Simulation summary

- amorphous Zr58La42 oxide: r2SCAN+rVV10 (remark: a learned potential made the glass) κ_min (Cahill-Pohl, 300 K) 0.87 W/mK, high-temperature minimum thermal conductivity (Cahill model) 0.97 W/mK, P-wave velocity V_P 5.12 km/s, S-wave velocity 2.62 km/s